We ran DFT-r2SCAN on Ni6In2N [Fm-3m] and found that its ΔH_f is -0.1 eV per atom.

When Au2ZnSiS4 [I-42m] is calculated with DFT-PBEsol, the ΔH_f is -0.3 eV per atom.

When Y2PdAg [Fm-3m] is calculated with vdW-DF2, the ΔH_f is -0.7 eV per atom.

We ran SevenNet-l3i5 (machine-learned potential) on CaMgGa2 [Fm-3m] and found that its ΔH_f is -0.4 eV per atom.

When HgInSbSe [R3m] is calculated with DFT (LDA), the ΔH_f is -0.2 eV per atom.

We ran N12 on K3La3S3Te2Se [Cm] and found that its ΔH_f is -1.6 eV per atom.

When GaAlSb2 [C2/m] is calculated with DFT-PBEsol, the ΔH_f is 0.0 eV per atom.

We ran DFT-r2SCAN on Pt2Pb3Se2Te3 [R3m] and found that its ΔH_f is -0.3 eV per atom.